1. 3C-SiC crystal (F-43m) with 1.8×10²¹ tin atoms per cubic centimeter incorporated on 3.7% of its carbon sites, periodically doped with neutral impurities, r2SCAN cell parameters from before doping, excluding SOC: HSE06 on r2SCAN geometries (remark: not checked against measurements) conduction-band velocity normalised to the undoped value, after correction for supercell folding, at the energy to which one electron per dopant would fill the band 0.99, Bloch spectral weight of the unfolded CB where EF would lie if each dopant donated one electron 84 %, Sn character of the CB (at EF for 1 e⁻ per dopant) 5.8 %, pre-doping CB weight on the replaced atom at EF for 1 e⁻ per dopant 1.2 %
2. 2H-WSe2 (P63/mmc) with Ta on 3.12% of the W sites (5.0×10²⁰ cm⁻³), bulk layered crystal, periodic array of neutral dopants, at the undoped r2SCAN+rVV10 lattice, no spin-orbit coupling: r2SCAN on r2SCAN+rVV10 geometries (remark: not checked against measurements) folding-corrected band slope dE/dk at the Fermi surface relative to the undoped band's 0.97, unfolded spectral weight at the Fermi level 79 %, contribution of tantalum orbitals to the band on the Fermi surface (FS) 6.0 %, replaced-atom character of the undoped band at the Fermi surface 2.3 %
3. 2H-WS2 (P63/mmc) with N on 1.56% of the S sites (5.7×10²⁰ cm⁻³), bulk layered crystal, periodic array of neutral dopants, at the undoped r2SCAN+rVV10 lattice, no spin-orbit coupling: LAK on r2SCAN+rVV10 geometries (remark: not checked against measurements; the mass is rough, as the band is strongly mixed) folding-corrected band slope dE/dk at the Fermi surface relative to the undoped band's 0.85
4. SiGe (F-43m) with Sb on 1.56% of the Ge sites (3.7×10²⁰ cm⁻³), ordered alloy, periodic array of neutral dopants, at the undoped r2SCAN lattice, no spin-orbit coupling: HSE06 on r2SCAN geometries (remark: not checked against measurements) folding-corrected band slope dE/dk at the Fermi surface relative to the undoped band's 1, unfolded spectral weight at the Fermi level 96 %, contribution of antimony orbitals to the band on the Fermi surface (FS) 3.3 %, replaced-atom character of the undoped band at the Fermi surface 0.8 %
5. crystalline silicon (Fd-3m) with 3.9×10²⁰ cm⁻³ of tin impurities occupying 0.781% of the lattice sites, periodically doped with neutral impurities, r2SCAN cell parameters from before doping, excluding SOC: r2SCAN (remark: not checked against measurements) conduction-band velocity normalised to the undoped value, after correction for supercell folding, at the energy to which one electron per dopant would fill the band 1, Bloch spectral weight of the unfolded CB where EF would lie if each dopant donated one electron 99 %, Sn character of the CB (at EF for 1 e⁻ per dopant) 1.0 %, pre-doping CB weight on the replaced atom at EF for 1 e⁻ per dopant 0.8 %
6. heavily antimony-doped germanium (Fd-3m, 3.12% of sites substituted, 1.4×10²¹ cm⁻³), neutral dopants in a periodic supercell, undoped r2SCAN lattice parameters, without SOC, CBM taken at L: TASK on r2SCAN geometries (remark: not checked against measurements) folding-corrected band slope dE/dk at the Fermi surface relative to the undoped band's 1, unfolded spectral weight at the Fermi level 97 %, contribution of antimony orbitals to the band on the Fermi surface (FS) 7.2 %, replaced-atom character of the undoped band at the Fermi surface 3.1 %
7. beryllium-doped InAs (F-43m) with a dopant concentration of 6.6×10²⁰ atoms/cm³ (3.7% of the indium replaced), periodic doping, neutral charge state, lattice vectors held at pristine r2SCAN+rVV10 values, SOC off: r2SCAN (remark: not checked against measurements) folding-corrected band slope dE/dk at the Fermi surface relative to the undoped band's 0.97, unfolded spectral weight at the Fermi level 98 %, contribution of beryllium orbitals to the band on the Fermi surface (FS) 0.4 %, replaced-atom character of the undoped band at the Fermi surface 1.0 %
8. 3C-SiC crystal (F-43m) with 3.0×10²¹ boron atoms per cubic centimeter incorporated on 6.25% of its silicon sites, periodically doped with neutral impurities, r2SCAN cell parameters from before doping, excluding SOC: r2SCAN (remark: not checked against measurements) folding-corrected band slope dE/dk at the Fermi surface relative to the undoped band's 1.02, unfolded spectral weight at the Fermi level 91 %, contribution of boron orbitals to the band on the Fermi surface (FS) 3.2 %, replaced-atom character of the undoped band at the Fermi surface 1.7 %
9. bulk ZnO (P63mc) in which hydrogen occupies 6.25% of the oxygen positions (impurity density 2.6×10²¹ cm⁻³), regular array of uncharged dopant atoms, r2SCAN-optimized cell of the undoped host, site point group 3m, spin-orbit effects omitted: TASK on r2SCAN geometries (remark: not checked against measurements; another form is close in energy, and other methods may prefer it; the mass is rough, as the band is strongly mixed) folding-corrected band slope dE/dk at the Fermi surface relative to the undoped band's 0.47
10. SnO2 (P42/mnm) with Nb on 6.25% of the Sn sites (1.7×10²¹ cm⁻³), periodic array of neutral dopants, at the undoped r2SCAN lattice, no spin-orbit coupling: TASK on r2SCAN geometries (remark: not checked against measurements; dopant states pin the Fermi level, so the carrier count is an estimate) conduction-band velocity normalised to the undoped value, after correction for supercell folding, at the energy to which one electron per dopant would fill the band 0.97, Bloch spectral weight of the unfolded CB where EF would lie if each dopant donated one electron 91 %, Nb character of the CB (at EF for 1 e⁻ per dopant) 1.6 %, pre-doping CB weight on the replaced atom at EF for 1 e⁻ per dopant 3.3 %
11. hexagonal 2H-WSe₂ (P63/mmc) with Se sites 1.56% occupied by P (5.0×10²⁰ dopants/cm³), bulk layered compound, periodic impurities in the neutral charge state, lattice vectors from r2SCAN+rVV10 before doping, SOC off: TASK on r2SCAN+rVV10 geometries (remark: not checked against measurements) folding-corrected band slope dE/dk at the Fermi surface relative to the undoped band's 0.91, unfolded spectral weight at the Fermi level 70 %, contribution of phosphorus orbitals to the band on the Fermi surface (FS) 6.1 %, replaced-atom character of the undoped band at the Fermi surface 0.4 %
12. Zn-site-doped InGaZnO₄ (R3m, Ti/(Ti + Zn) = 6.25 at.%, N_Ti = 7.7×10²⁰ cm⁻³), Ga/Zn layer-ordered crystal, periodic neutral dopants, pristine r2SCAN cell, no SOC: r2SCAN (remark: not checked against measurements) folding-corrected band slope dE/dk at the Fermi surface relative to the undoped band's 0.94, unfolded spectral weight at the Fermi level 91 %, contribution of titanium orbitals to the band on the Fermi surface (FS) 4.4 %, replaced-atom character of the undoped band at the Fermi surface 0.5 %
13. SnO2 (P42/mnm) with Ta on 4.17% of the Sn sites (1.1×10²¹ cm⁻³), periodic array of neutral dopants, at the undoped r2SCAN lattice, no spin-orbit coupling: TASK on r2SCAN geometries (remark: not checked against measurements) folding-corrected band slope dE/dk at the Fermi surface relative to the undoped band's 0.96, unfolded spectral weight at the Fermi level 97 %, contribution of tantalum orbitals to the band on the Fermi surface (FS) 0.6 %, replaced-atom character of the undoped band at the Fermi surface 2.3 %
14. 3C-SiC (F-43m) with Ga on 3.7% of the Si sites (1.8×10²¹ cm⁻³), periodic array of neutral dopants, at the undoped r2SCAN lattice, no spin-orbit coupling: HSE06 on r2SCAN geometries (remark: not checked against measurements) folding-corrected band slope dE/dk at the Fermi surface relative to the undoped band's 0.94, unfolded spectral weight at the Fermi level 78 %, contribution of gallium orbitals to the band on the Fermi surface (FS) 7.2 %, replaced-atom character of the undoped band at the Fermi surface 1.0 %
15. InGaZnO4 (R3m) with Si on 11.1% of the Ga sites (1.4×10²¹ cm⁻³), crystal with Ga and Zn in separate layers, periodic array of neutral dopants, at the undoped r2SCAN lattice, no spin-orbit coupling: HSE06 on r2SCAN geometries (remark: not checked against measurements) folding-corrected band slope dE/dk at the Fermi surface relative to the undoped band's 1.02, unfolded spectral weight at the Fermi level 98 %, contribution of silicon orbitals to the band on the Fermi surface (FS) 0.9 %, replaced-atom character of the undoped band at the Fermi surface 1.8 %
16. carbon-doped SiGe (F-43m) with a dopant concentration of 7.3×10²⁰ atoms/cm³ (3.12% of the germanium replaced), non-SOC calculation, ordered alloy host at its undoped r2SCAN lattice constants, periodic neutral impurity array: TASK on r2SCAN geometries (remark: not checked against measurements) conduction-band velocity normalised to the undoped value, after correction for supercell folding, at the energy to which one electron per dopant would fill the band 0.94, Bloch spectral weight of the unfolded CB where EF would lie if each dopant donated one electron 76 %, C character of the CB (at EF for 1 e⁻ per dopant) 2.6 %, pre-doping CB weight on the replaced atom at EF for 1 e⁻ per dopant 1.6 %
17. InP (F-43m) with Cd on 6.25% of the In sites (1.2×10²¹ cm⁻³), periodic array of neutral dopants, at the undoped r2SCAN+rVV10 lattice, no spin-orbit coupling: LAK on r2SCAN geometries (remark: not checked against measurements) folding-corrected band slope dE/dk at the Fermi surface relative to the undoped band's 0.99, unfolded spectral weight at the Fermi level 83 %, contribution of cadmium orbitals to the band on the Fermi surface (FS) 5.2 %, replaced-atom character of the undoped band at the Fermi surface 1.7 %
18. 3C-SiC crystal (F-43m) with 1.5×10²¹ bismuth atoms per cubic centimeter incorporated on 3.12% of its silicon sites, periodically doped with neutral impurities, r2SCAN cell parameters from before doping, excluding SOC: HSE06 on r2SCAN geometries (remark: not checked against measurements) folding-corrected band slope dE/dk at the Fermi surface relative to the undoped band's 0.99, unfolded spectral weight at the Fermi level 97 %, contribution of bismuth orbitals to the band on the Fermi surface (FS) 4.8 %, replaced-atom character of the undoped band at the Fermi surface 2.2 %
19. bulk ZnO (P63mc) in which strontium occupies 2.78% of the zinc positions (impurity density 1.2×10²¹ cm⁻³), periodically doped with neutral impurities, r2SCAN cell parameters from before doping, excluding SOC: r2SCAN (remark: not checked against measurements) conduction-band velocity normalised to the undoped value, after correction for supercell folding, at the energy to which one electron per dopant would fill the band 1, Bloch spectral weight of the unfolded CB where EF would lie if each dopant donated one electron 95 %, Sr character of the CB (at EF for 1 e⁻ per dopant) 0.5 %, pre-doping CB weight on the replaced atom at EF for 1 e⁻ per dopant 1.2 %
20. In2O3 (Ia-3) with Ga on 3.12% of the In sites (9.5×10²⁰ cm⁻³), periodic array of neutral dopants, site beside 6 O, at the undoped r2SCAN lattice, site symmetry -3, no spin-orbit coupling: LAK on r2SCAN geometries (remark: not checked against measurements; another form is close in energy, and other methods may prefer it) conduction-band velocity normalised to the undoped value, after correction for supercell folding, at the energy to which one electron per dopant would fill the band 1, Bloch spectral weight of the unfolded CB where EF would lie if each dopant donated one electron 100 %, Ga character of the CB (at EF for 1 e⁻ per dopant) 1.4 %, pre-doping CB weight on the replaced atom at EF for 1 e⁻ per dopant 1.8 %
21. bulk ZnO (P63mc) in which calcium occupies 6.25% of the zinc positions (impurity density 2.6×10²¹ cm⁻³), periodically doped with neutral impurities, r2SCAN cell parameters from before doping, excluding SOC: r2SCAN (remark: not checked against measurements) conduction-band velocity normalised to the undoped value, after correction for supercell folding, at the energy to which one electron per dopant would fill the band 1.01, Bloch spectral weight of the unfolded CB where EF would lie if each dopant donated one electron 93 %, Ca character of the CB (at EF for 1 e⁻ per dopant) 0.8 %, pre-doping CB weight on the replaced atom at EF for 1 e⁻ per dopant 2.6 %
22. GaN (P63mc) with Zn on 2.78% of the Ga sites (1.2×10²¹ cm⁻³), periodic array of neutral dopants, at the undoped r2SCAN lattice, no spin-orbit coupling: HSE06 on r2SCAN geometries (remark: not checked against measurements; its carriers are neither clearly free nor bound) band velocity relative to the undoped band's (corrected for the array's band folding, valence band, at the level that one hole per dopant would reach) 1.03, unfolded valence-band spectral weight retained at the filling level for one hole per dopant atom 74 %, share of the band on Zn (valence band, at the level that one hole per dopant would reach) 4.9 %, share of the band on the replaced atom before doping (valence band, at the level that one hole per dopant would reach) 0.6 %
23. Ge (Fd-3m) with Bi on 1.85% of the Ge sites (8.1×10²⁰ cm⁻³), periodic array of neutral dopants, at the undoped r2SCAN lattice, no spin-orbit coupling, conduction band edge taken at L: LAK on r2SCAN geometries (remark: not checked against measurements) folding-corrected band slope dE/dk at the Fermi surface relative to the undoped band's 0.97, unfolded spectral weight at the Fermi level 89 %, contribution of bismuth orbitals to the band on the Fermi surface (FS) 6.6 %, replaced-atom character of the undoped band at the Fermi surface 1.9 %
24. thallium-doped InAs (F-43m) with a dopant concentration of 5.6×10²⁰ atoms/cm³ (3.12% of the indium replaced), periodic doping, neutral charge state, lattice vectors held at pristine r2SCAN+rVV10 values, SOC off: LAK on r2SCAN geometries (remark: not checked against measurements) conduction-band velocity normalised to the undoped value, after correction for supercell folding, at the energy to which one electron per dopant would fill the band 0.98, Bloch spectral weight of the unfolded CB where EF would lie if each dopant donated one electron 89 %, Tl character of the CB (at EF for 1 e⁻ per dopant) 6.4 %, pre-doping CB weight on the replaced atom at EF for 1 e⁻ per dopant 1.9 %